{"formula": "Ni₂Ir₂Cu", "sg": "No. 2", "xc": "r2SCAN meta-GGA", "distance between the nearest nickel and copper atoms [Å]": 2.48, "distance between the nearest nickel and iridium atoms [Å]": 2.51}
{"formula": "TmLuCu2O2Se2", "sg": "P4mm", "xc": "r2SCAN meta-GGA", "principal component of the electric field gradient at the lutetium site [×10²¹ V/m²]": 19.9, "electric field gradient asymmetry η at the lutetium nucleus": 0.00, "magnitude of the Lu quadrupole coupling constant [MHz]": 1680, "highest ν_NQR(Lu) [MHz]": 360, "principal component of the electric field gradient at the copper site [×10²¹ V/m²]": -0.67, "electric field gradient asymmetry η at the copper nucleus": 0.02}
{"formula": "BaLaGaO₄", "sg": "No. 11", "xc": "r2SCAN shifted to the HSE06 gap", "RI (long-wavelength limit)": 1.87, "ε_inf": 3.51, "refractive index at 589 nm": 1.91, "long-wavelength birefringence": 0.073, "birefringence (λ = 589 nm)": 0.076, "Abbe number V_d": 40}
{"formula": "MoCl4", "sg": "P-31m", "xc": "r2SCAN+U+rVV10", "n(Mo 4d) per atom summed over filled states": 4.4, "n(Cl 3p) per atom summed over filled states": 5.3, "occupied Cl 3p band center relative to the valence band maximum [eV]": -2.61}